compound, space group, case, functional, calculated energy gap [eV], measured
Ge4 Ta3 Zr2, No. 14, -, r2SCAN, 0.00, -
Ge3 Si1, No. 25, -, HSE06, 0.60, -
Ba4GeBr4, C2/m, "(010) surface, 9.5 Å film", HISS+SOC, 0.80, -
Cs2 Se4 Sn2 Sr1, No. 12, -, HSE06, 1.23, -
Hg1 S1 Se2 Zn2(010) surface, No. 8, 6.0 Å film, SCAN+rVV10, 1.78, -
In1 Pt1 Zn1 Zr1, -, "thin film exposing the (110) face, about 9 Å thick, with Cd for the outermost In", HSEsol, 0.00, -
Sn1 Ta1 W2, No. 40, -, HSE06, 0.00, -
Ag1 Ca1 F3(11-20) surface, No. 161, 8.9 Å film, HSE06, 4.21, -
CdZn3Se3Te, P3m1, "(11-20) surface, 10.3 Å film", HISS, 2.51, -
Au2 Sn3, No. 167, -, PBEsol, 0.00, -
Ca2ScBiO6, P21/c, "(010) surface, 8.6 Å film", HSE06, 2.71, -
Ga2 Li2 S2 Se1 Te1, No. 1, -, B3LYP+SOC, 3.49, -
Cu1 Ni2(001) surface, No. 141, 20.9 Å film, HSE06, 0.00, -
Ag1 Cu1 La1, -, "thin film exposing the (110) face, about 8 Å thick (on the ordered crystal's own axes), with Y for the outermost La", HISS, 0.00, -
Sr2Nb2O7, C2/m, "(110) surface, 5.6 Å film", rMS-RPBEl, 4.52, "bulk Sr2Nb2O7 (layered perovskite, Cmc21): band gap = 3.9 eV"
Cl1 Sc1 Se1, No. 59, "2D slab, 1 layer", rVV10, 1.36, -